DFT results

We ran DFT (r2SCAN) on Ta6CoGa2 [P-62m] and found that its Ga 4p electron count per atom (filled states) is 2.5 and its EF-referenced center of mass of the occupied Ga 4p partial DOS is -3.05 eV.
When RaGd2PdO5 [P4/mbm] is calculated with DFT (r2SCAN), the E_form is -2.9 eV per atom.
When Sc3ZrFe8 [R3m] is calculated with DFT (r2SCAN), the first-neighbor distance r(Fe–Fe) is 2.49 angstrom, the closest Sc–Fe contact distance is 2.91 angstrom and the closest Zr–Fe contact distance is 2.92 angstrom.
When LaMnC [P4/nmm] is calculated with r2SCAN+rVV10, the ε2 at 3 eV excluding the intraband (Drude) term is 11 and the ε2 at 5 eV excluding the intraband (Drude) term is 9.6.
We ran r2SCAN + SOC on monoclinic K3ScSb2Se6 [C2/m, #12] and found that its spin-orbit-induced spin splitting in the valence band is 0.00 meV, its valence-band spin-splitting strength αv is 0.00 eV Å, its CB spin splitting is 0.00 meV and its conduction band spin splitting parameter αc is 0.00 eV Å.
We ran DFT (r2SCAN) on BaAg3As2 [C2/m] and found that its maximum ρλ over the transport axes is 121 ×10⁻¹⁶ Ω m².
We ran DFT (r2SCAN) on monoclinic Cs3ZrF7 [Cm, #8] and found that its electron mass in a direction 18° away from the perpendicular to the b–c plane is 0.64 m0 and its electron effective mass perpendicular to that direction is 0.52 m0.
We ran DFT (r2SCAN) on tetragonal Sc2RhAl [P4/mmm, #123] and found that its Sc 3d electron count per atom (filled states) is 1.9, its EF-referenced center of mass of the occupied Sc 3d partial DOS is -2.08 eV, its Rh 4d electron count per atom (filled states) is 8.4, its EF-referenced center of mass of the occupied Rh 4d partial DOS is -2.65 eV, its Al 3p electron count per atom (filled states) is 2.5 and its EF-referenced center of mass of the occupied Al 3p partial DOS is -2.47 eV.
When tetragonal LaNi2As2 [P4/nmm, #129] is calculated with DFT (r2SCAN), the incompressibility is 124 GPa.
We ran r2SCAN+rVV10 on monoclinic CaSb2F12 [C2, #5] and found that its electron effective mass at 6° from the normal to the ab plane is 0.81 m0, its electron effective mass in a direction tilted 6 degrees from the a axis is 0.87 m0 and its effective mass of electrons along the crystallographic b axis is 0.88 m0.
We ran r2SCAN+rVV10 on monoclinic K2LiScCl6 [P21/c, #14] and found that its effective mass of holes along c* is 2.1 m0, its hole effective mass along the a axis is 3.9 m0 and its b-axis hole mass mh,b is 4.2 m0.
When orthorhombic La3Ni6Zn5 [Immm, #71] is calculated with DFT (r2SCAN), the Zn 3d electron count per atom (filled states) is 9.9 and the EF-referenced center of mass of the occupied Zn 3d partial DOS is -7.30 eV.
When Tl3WO7 [Cmcm] is calculated with DFT (r2SCAN), the R at λ = 450 nm is 25 %, the R at λ = 550 nm is 22 %, the R at λ = 633 nm is 19 % and the R at λ = 650 nm is 18 %.
We ran r2SCAN + SOC on orthorhombic Ti2Sn3O10 [Cmm2, #35] and found that its spin-orbit-induced spin splitting in the valence band is 0.00 meV and its CB spin splitting is 0.00 meV.
We ran r2SCAN+rVV10 on tetragonal CsAgMgTe2 [I-4m2, #119] and found that its electron density-of-states effective mass is 0.20 m0, its effective conduction band density of states (300 K) is 2.3e+18 cm⁻³, its energy of the next conduction band above the lowest one is 0.55 eV, its hole eff. mass is 0.91 m0, its density of states effective mass of holes is 3.0 m0 and its Nv at 300 K is 1.3e+20 cm⁻³.
We ran r2SCAN+U on monoclinic KTi3F9 [C2, #5] and found that its V/N is 16 Å³ per atom.